r2SCAN+rVV10 predicts that a neutral missing indium atom (V_In) (site 1 of 2) in trigonal ScIn4GaN6 (P3, #143) (36-atom simulation cell) has a total spin magnetic moment of the cell of 3 μ_B and a maximum site-projected spin moment of 0.707 μ_B.

DFT-LDA predicts that Mg substituting for Ge (4-fold site) in titanite-type CaGe2O5 (C2/c) (25% Mg) has a total spin magnetic moment of the cell of 2 μ_B and a maximum site-projected spin moment of 0.603 μ_B.

r²SCAN gives a neutral N vacancy (site 4 of 6) in GaAl5N6 (P3m1) (48-atom cell) (remark: doubtful) a total spin magnetic moment of the cell of 0.188 μ_B and a maximum site-projected spin moment of 0.013 μ_B.

r²SCAN predicts that Br substituting for O (4-fold site) in bridgmanite (MgSiO3) (Pnma) (1 in 24) has a total spin magnetic moment of the cell of 1 μ_B and a maximum site-projected spin moment of 0.106 μ_B.

GGA-PBEsol gives a neutral missing strontium atom (V_Sr) in rhombohedral BaSrNCl (R3m, #160) (28-atom simulation cell) a total spin magnetic moment of the cell of 2 μ_B and a maximum site-projected spin moment of 0.497 μ_B.

r²SCAN gives an yttrium atom occupying a hafnium lattice site (Y_Hf) in tetragonal hafnium germanate (HfGeO4) (I4_1/a, #88) (substituted fraction x = 1/4) a total spin magnetic moment of the cell of 1 μ_B and a maximum site-projected spin moment of 0.121 μ_B.

r2SCAN+D3(BJ) gives a neutral missing oxygen atom (Va_O) (site 1 of 4) in triclinic Na2SVO4F3 (P-1, #2) (44-atom simulation cell) a total spin magnetic moment of the cell of 8 μ_B and a maximum site-projected spin moment of 1.635 μ_B.

r2SCAN+D3(BJ) gives an antimony atom occupying a sulfur lattice site (Sb_S) (site 3 of 3) in monoclinic Ag2SiS3 (P2_1/c, #14) (substituted fraction x = 1/12) a total spin magnetic moment of the cell of 1 μ_B and a maximum site-projected spin moment of 0.209 μ_B.

GGA-PBEsol gives Si substituting for N (site 4 of 5) in Sc3GaN4 (Pmmm) (3.12% Si) a total spin magnetic moment of the cell of 0.936 μ_B and a maximum site-projected spin moment of 0.188 μ_B.

r2SCAN+D3(BJ) gives the neutral hydrogen self-interstitial (H_i) in orthorhombic H2HgNCl (Pmma, #51) (40-atom simulation cell) a total spin magnetic moment of the cell of 1 μ_B and a maximum site-projected spin moment of 0.296 μ_B.

GGA-PBEsol predicts that a copper atom occupying a vanadium lattice site (Cu_V) in orthorhombic vanadium pentoxide (Pmmn, #59) (substituted fraction x = 1/8) has a total spin magnetic moment of the cell of 2 μ_B and a maximum site-projected spin moment of 1.248 μ_B.

r2SCAN+rVV10 predicts that a neutral missing manganese atom (V_Mn) in hexagonal Nb2Mn3Ir (P6_3/mmc, #194) (36-atom simulation cell) (remark: doubtful: the moment doesn't fit the electron count, so bands are partly filled on this k-mesh) has a total spin magnetic moment of the cell of 26.75 μ_B and a maximum site-projected spin moment of 3.067 μ_B.